Compound & Space group & System & Functional & Result \\
\hline
3R-NbS$_{2}$ & R3m & -1% isotropic strain within the (0001) plane & r2SCAN+D3(BJ) & electronic DOS in a window of about ±0.2 eV centered on the Fermi energy 0.882 states/eV per atom; mean Fermi velocity ⟨v$_{F}$⟩ 2.294 10⁵ m/s; strain energy 3.118 meV atom⁻¹; average in-plane stress (tensile positive) -2.668 GPa \\
Mg$_{2}$Al$_{2}$S$_{3}$Te$_{2}$ & P$\bar{3}$m1 & under 4.5 GPa & HSE06+BSE & refractive index at 589 nm including excitonic effects 2.818 \\
YIrAl2 & Cmcm & - & LDA & computed energy gap 0.0 eV \\
ZrOsIrAl & F-43m & - & B3LYP & computed min. direct gap 1.311 eV \\